Simulation summary

Crystal  Symmetry  Case  Functional  Ionization potential [eV]
Sn3Se3S  P21/m  sheet, 1 layer  optB86b-vdW  5.00